{"formula": "mullite-type Bi₂Al₄O₉", "case": "(010) surface", "xc": "HSE06, as a correction to r²SCAN", "remark": "about 0.3 eV less on a face of like energy", "electron affinity χ calculated with HSE06 [eV]": 2.19, "HSE06 E_vac − E_VBM at the most stable surface [eV]": 6.38}
{"formula": "LaPdAs", "sg": "P6₃/mmc", "case": "(202̄3) surface", "xc": "GGA-PBEsol", "surface energy [J/m2]": 1.18}
{"formula": "ScRe2O6", "sg": "P21/c", "case": "(001) surface", "xc": "r²SCAN+rVV10", "work function φ [eV]": 4.37}
{"formula": "Y₃Sc₂Sb₃", "sg": "P6₃/mcm", "xc": "r²SCAN", "volume per atom [A^3/atom]": 25.6}